Task: estimate the r2SCAN+rVV10 result for the reaction GeCl2(g) + H* → GeHCl2* (insertion in a surface bond) at a surface Ge atom on H-covered Ge(001)-2×1 (cell cross-section 2.56 nm² parallel to the surface).
Answer: r(Ge-Ge), bond formed, in the product geometry 2.42 Å and length of the newly formed Ge-H bond in the product 1.53 Å